Simulation summary

- Pd2Si/AlGaN2(000-1) stack: DFT (r2SCAN) specific interfacial energy 2.21 J/m2
- ErPt3/Ge(001) stack: DFT (r2SCAN) specific interfacial energy 0.11 J/m2
- Ru2Si on Si(110), with segregated H: DFT (r2SCAN) specific interfacial energy -0.18 J/m2
- V3B2 on CdTe(110): DFT (r2SCAN) specific interfacial energy 2.13 J/m2
- VPt3/InAlP2(001) stack: DFT (r2SCAN) specific interfacial energy 0.38 J/m2
- Pd5B2/Ge(001) stack: DFT (r2SCAN) specific interfacial energy 0.36 J/m2
- RuB2 on 6H-SiC(000-1): DFT (r2SCAN) specific interfacial energy 1.81 J/m2
- MgCu2 on AlGaN2(0001): DFT (r2SCAN) specific interfacial energy 1.24 J/m2
- MoB/diamond(110) stack: DFT (r2SCAN) specific interfacial energy 4.04 J/m2
- ZrGa/ZnO(0001) stack: DFT (r2SCAN) specific interfacial energy -3.80 J/m2
- Eu/GaAs(001) stack: DFT (r2SCAN) specific interfacial energy -2.81 J/m2
- Ru2B3/diamond(110) stack: DFT (r2SCAN) specific interfacial energy 4.09 J/m2
- TiCr2/N-terminated diamond(001) stack: DFT (r2SCAN) specific interfacial energy 1.41 J/m2
- YRh on GaAs(001): DFT (r2SCAN) specific interfacial energy -0.40 J/m2
- Hf2Ga3/ZnO(000-1) stack: DFT (r2SCAN) specific interfacial energy -3.04 J/m2
- Cr3Si/ZnO(10-10) stack: DFT (r2SCAN) specific interfacial energy 1.63 J/m2